Calculated properties

- Co5Ni2Ga (space group Amm2), Pb substituting for Ga, 1 in 4: PBEsol (remark: doubtful) total spin moment per cell 33.59 μB